Computed values

trigonal CaCd2As2 in P-3m1, -1.5% (0001) biaxial strain by DFT (PBE) → calculated smallest direct gap 0.227 eV
orthorhombic Fe2OSe in Cmmm, +2% (001) biaxial strain by optB86b-vdW+U → largest spin moment on one atom 3.507 μB
trigonal VSnZrSe6 in P3m1 by rev-vdW-DF2 → formation energy -0.75 eV per atom
hexagonal Na3Bi in P63/mmc by DFT (PBE) → volume 30.1 Å³ per atom
hexagonal CoCu in P63/mmc, +1.6% strain along the [1-100] axis, no transverse cell relaxation by DFT (PBEsol) → density of states within about 0.2 eV of the Fermi level 1.062 states/eV per atom, mean Fermi velocity 3.066 10⁵ m/s, spin polarisation near the Fermi level -67.11 %, largest spin moment on one atom 1.539 μB, energy relative to the unstrained cell 2.770 meV/atom, uniaxial stress, positive in tension 5.106 GPa
rhombohedral Dy2Cr15Si2 in R-3m by DFT (PBE) → formation energy 0.12 eV per atom
monoclinic Ga3Al3NAs5 in Pm by PET-MAD-S 1.6 (machine-learned potential) → volume 20.3 Å³ per atom
hexagonal NbN in P63mc by optB86b-vdW → density of states within about 0.2 eV of the Fermi level 0.292 states/eV per atom, mean Fermi velocity 3.197 10⁵ m/s
Ga7BN8 in Pm by DFT (PBEsol) → static dielectric constant 10.6
orthorhombic Pb3Si5Ge8 in Pmm2 by LDA+SOC → density of states within about 0.4 eV of the Fermi level 0.155 states/eV per atom
trigonal ordered In0.5Al0.5Bi in P3m1 by PET-OMAD-S (machine-learned potential) → shear modulus (Hill average) 15.72 GPa, Young's modulus (Hill average) 41.38 GPa, elastic constant C11 58.80 GPa, elastic constant C12 29.43 GPa, elastic constant C13 22.89 GPa, elastic constant C33 70.16 GPa
ZnB4In in Pmmm by optB88-vdW → formation energy 0.43 eV per atom
anti-ThCr2Si2-type La2BiO2 by MACE-MPA-0 (machine-learned potential) → formation energy -2.81 eV per atom
CsCeO2 in P4/mmm by DFT (PBE) (remark: doubtful) → density of states within about 0.2 eV of the Fermi level 0.869 states/eV per atom, spin polarisation near the Fermi level 82.48 %
layered LiCoO2 in R-3m, ε_[0001] = +1.5%, uniaxial by revPBE → energy relative to the unstrained cell 1.001 meV/atom, uniaxial stress, positive in tension 2.872 GPa
tetragonal Tb2BiO2 in I4/mmm, biaxially strained by +3% in the (100) plane, cell otherwise fixed by WC → magnetic moment 2.37 μB per atom
rhombohedral ScBi2AlO6 in R3, +1% (0001) biaxial strain by DFT (PBE) → strain normal to the (0001) plane -0.418 %
Si2GeO6 in C2, +1.5% uniaxial strain along [100], other dimensions held by PBE0@PBE → calculated smallest direct gap 7.414 eV
tetragonal BaFCl in P4/nmm by HSE06@PBE → calculated band gap 6.78 eV
Co2PtNi in Pmmm by DFT (PBE) → formation energy -0.04 eV per atom
rhombohedral Hf2ZrTi2N5 in R-3m, ε_[0001] = +0.75%, uniaxial by MACE-MPA-0 (machine-learned potential) → energy relative to the unstrained cell 0.584 meV/atom, uniaxial stress, positive in tension 2.260 GPa
monoclinic TaNbO5 in P2/m, +0.5% (100) biaxial strain by DFT (r2SCAN) (remark: doubtful) → electron effective mass 0.70 electron masses
rhombohedral ZnSnO3 in R32, +1% (0001) biaxial strain by rigid-ion Morse (force field) → volume 11.3 Å³ per atom
Mg3Cd in Pm-3m, +2.4% uniaxial strain along [001] by CHGNet 0.3.0 (machine-learned potential) → energy relative to the unstrained cell 0.580 meV/atom, uniaxial stress, positive in tension 0.394 GPa